DFT results

* CsKBr₂ (space group P4/mmm, #123): LDA (remark: doubtful: it includes the strain energy of another functional's geometry) KBr–CsBr mixing energy (Pm3̄m endmembers as reference) 29.73 meV atom⁻¹